According to DFT-r2SCAN, Zn3MoO6 (Pa-3, cubic) has a mean atomic volume of 12.1 Å^3/atom. According to r²SCAN+rVV10, NiFeAl2S5 (C2, monoclinic) has a mean atomic volume of 19.8 Å^3/atom. At the DFT-r2SCAN level, BaLaNbO5 (P1, triclinic) shows a mean atomic volume of 14.9 Å^3/atom. At the r²SCAN+rVV10 level, CoBTe3 (C2/m) shows a mean atomic volume of 20.9 Å^3/atom.